Calculated properties

| compound | symmetry | case | theory | mean density of states in a window of roughly ±0.4 eV centred on E_F [states/eV per atom] |
|---|---|---|---|---|
| Mg3Sb2As2P2 | P-42m | 2 + 2 superlattice | r²SCAN+SOC | 0.236 |
| orthorhombic HfTiZr2N4 | Pmm2 | 2 + 2 superlattice | PBEsol | 0.281 |